Calculated properties

orthorhombic ordered W0.5Mo0.5Si2 (space group Cmme), (110) surface plane, 5.9 Å film | WC (remark: doubtful: it includes the strain energy of another functional's geometry) | surface energy γ 2.66 J/m2